Simulation summary

* W(110) + 1.2 Br/nm² (adsorbed on the bare surface), 0.85 nm² cell: r²SCAN+rVV10 mean Bader charge (added Br bonded to 3 W) -0.54 e, mean Br-W bond length (added Br bonded to 3 W) 2.684 Å
* monoclinic HfO2 [P21/c], In on Hf's site next to La on Hf's site, charge -1, spin 1/2, about C1 symmetry, nucleus: O with 1 O at 2.12 Å and 3 Hf at 2.16 to 2.18 Å, with the most spin: PBEsol on HSE06 geometries (remark: this charge is never the stable one) isotropic ¹⁷O hyperfine coupling a -50.0 MHz, axial ¹⁷O hyperfine coupling b (A∥ = a + 2b) -68.8 MHz, quadrupole coupling eQVzz/h of ¹⁷O -5.97 MHz, net spin on the atom (in its Voronoi cell) 0.434 electrons